Simulation summary

| crystal | space group | case | functional | remark | result | experiment |
|---|---|---|---|---|---|---|
| D022 titanium trialuminide(100) | - | 9.6 Å film | PBE | - | γ$_{surf}$ 1.81 J/m^2 | - |
| Al$_6$GaAs$_7$ | Cm, #8 | neutral vacancy on the As sublattice (site 6 of 7), 42-atom cell, from the pure elements | PET-OMat-S (machine-learned potential) | - | E$_f$ 3.73 eV | - |
| Ba2As2Se5 | P21 | neutral As vacancy (site 1 of 4), 36-atom cell, from the pure elements | LDA | doubtful: it includes the strain energy of another functional's geometry | E$_f$ 2.00 eV | - |
| MgLi$_{11}$ | P$\bar{6}$m2, #187 | neutral vacancy on the Mg sublattice, 48-atom cell, Li-rich | MACE-MPA-0 (machine-learned potential) | - | E$_f$ 0.73 eV | - |
| manganese telluride (MnTe) | Fm$\bar{3}$m, #225 | (110) slab, 9.9 Å film | PBEsol | not the ground state | net magnetic moment μ 2.16 Bohr magnetons per atom | - |
| CoTiSi(10$\bar{1}$0) | P$\bar{6}$2m, #189 | 10.3 Å film | PBEsol | - | γ$_{surf}$ 3.08 J/m^2 | - |
| GeSi7 | P-4m2 | neutral Ge interstitial, under -3% of biaxial strain in the (001) plane, 32-atom cell | PBE | - | maximum host-atom displacement 1.386 Å | - |
| nickel oxide (NiO) | R$\bar{3}$m, #166 | Au dopant on a Ni site, 1 in 14 | PBEsol | - | cell spin magnetic moment 1.003 Bohr magnetons; largest local spin magnetic moment μ$_{spin}$ 1.271 Bohr magnetons | - |
| β-Si3N4 | P63/m | (0001) surface, 5.8 Å film | r2SCAN | - | electron affinity 3.59 eV | Si3N4 (amorphous): electron affinity 2.1 eV |
| CdPb$_4$STe$_4$ | R3m, #160 | - | r2SCAN | - | cell parameter a 4.479 Å; unit cell dimension c 54.71 Å; volumetric mass density 7.776 g/cc; average nearest-neighbor distance 3.125 Å; shortest interatomic contact 3.030 Å | - |
| In2GaP3 | I-4m2 | (100) surface, 6.1 Å film | HSE06@PBE | - | IP 5.57 eV | - |
| AlRe$_2$B$_2$ | Cmmm, #65 | neutral vacancy on the B sublattice, 25-atom cell | r2SCAN | - | density of states within about 0.4 eV of the Fermi energy 0.259 states/eV per atom | - |